{"compound": "bare Al(111)", "system": "ordered monolayer of the phosphonic acid C12H27O3P (R-PO(OH)2 → RPO3* + H2, R = dodecyl), 3.63 molecules per nm², 1 per cell", "method": "rev-vdW-DF2", "remark": "this kind of calculation missed its lab check", "d_SAM (top uncoated-surface atom to top adsorbate atom, excl. H) [angstrom]": 13.1}
{"compound": "non-crystalline Ga2O3", "system": "Ga atom (bonded to 4 O and 1 H; to 4 O without the defect; 1.97 Å from the defect) at an O vacancy holding one H (charge -1; as H on metal; the missing O was bonded to 3 Ga; nearest metals Ga at 2.0 Å, Ga at 2.0 Å, Ga at 2.6 Å, Ga at 2.7 Å and Ga at 3.0 Å)", "method": "r2SCAN", "remark": "not checked against measurements; a learned potential made the glass; metals trap two of the electrons; without the cell's charged background, about 0.2 eV higher per unit of positive charge; with the core hole its sign may differ", "initial-state Ga 1s core-level shift (CLS) from the mean Ga binding energy in the defect-free film [eV]": -0.06, "initial-state ΔBE(Ga 1s) vs. the same atom without the defect [eV]": -0.11}
{"compound": "HfZrO4", "space_group": "Pc", "system": "W on Hf's site next to interstitial H, polar orthorhombic phase, Hf and Zr in alternate (001) planes, charge 0, C1 symmetry, local vibrational mode: the 3rd highest of 3", "method": "r2SCAN", "deuterium isotopic shift Δν in the harmonic approximation (D substituted for the defect H) [1/cm]": -328.7, "harmonic H/D frequency ratio with the defect's H replaced by D": 1.374}
{"compound": "MgO", "space_group": "Fm-3m", "system": "Li on Mg's site next to Na on Mg's site, charge 0, spin 1, about C2v symmetry, nucleus: Mg with 6 O at 2.07 to 2.15 Å, 2.15 Å from the atom with the most spin, mean of 4 alike", "method": "HSE06", "remark": "HSE06, which gave the structure, may spread the hole too far", "e²qQ/h for ²⁵Mg [MHz]": 3.45, "η_Q": 0.13, "Voronoi spin population of the atom [electrons]": -0.006, "net s-electron spin within the atom's projector augmented-wave sphere [electrons]": -0.001, "PAW-sphere p spin population of the atom [electrons]": -0.001, "d contribution to the site's PAW-sphere spin magnetisation [electrons]": -0.001}